Calculated properties

We ran PET-OMAD-S (machine-learned potential) on InGaAlAs3 (Cm) (remark: without LO-TO splitting) and found that its top optical phonon is 340 cm-1.

We ran LDA on MgLaCu$_{2}$ (Fm$\bar{3}$m) (ε$_{biax}$ = +2.4% in the (111) plane) and found that its volume is 19 Å³/atom.

When NbZn$_{2}$Ga (P4/mmm) is calculated with PBEsol, the elastic Debye temperature is 441.4 K.

We ran HSE06 on Ni$_{2}$C (I4/mcm) (remark: doubtful) and found that its volume is 9 Å³/atom.

We ran vdW-DF3-opt2 on SrLi$_{2}$S$_{2}$ (P$\bar{3}$m1) and found that its lowest optical phonon at the zone centre (negative if imaginary) is 157.2 cm⁻¹.

We ran PBEsol on La$_{2}$AlTe (Cmcm) (remark: without LO-TO splitting) and found that its top optical phonon is 277 cm-1.

We ran Stillinger-Weber (force field) on HgZnCdSe$_{3}$ (Cc) (uniaxial strain ∥ [010]: -2%) (remark: without LO-TO splitting) and found that its top optical phonon is 312 cm-1.

When Ca$_{2}$Ag$_{2}$Al (Immm) is calculated with r²SCAN+SOC, the energy of formation is -0.3 eV/atom.